Simulation summary

At the GGA-PBE level, a freestanding sheet of In4TeS3 shows an alloy formation energy referenced to the corresponding InS and InTe sheets of 6.749 meV/atom.
According to GGA-PBE, a freestanding sheet of Hf2Pt2Se3STe4 has a formation enthalpy of -0.67 eV/atom.
According to r²SCAN, SnSiGe2 [P-4m2] has a volume of 24.8 Å³/atom.
At the LDA level, the (110) surface of bcc elemental potassium (d_slab = 11.1 Å) (remark: doubtful: it includes the strain energy of another functional's geometry) shows a surface energy per unit area of 0.13 J/m2. In experiments on K (bcc, Im-3m), the mean surface energy is 0.149 J/m².